First-principles data

Q: What does r2SCAN give for a Ga atom (bonded to 4 O; 2.77 Å from the defect) at interstitial H (charge +1; as a hydroxyl; nearest metals In at 2.5 Å, In at 2.7 Å, In at 2.7 Å, Ga at 2.7 Å and Ga at 2.8 Å) in amorphous InGaZnO4 (remark: such values missed their lab check; a learned potential made the glass)?
A: The gallium-71 quadrupolar coupling C_Q is -11.5 MHz and the EFG asymmetry parameter η is 0.87.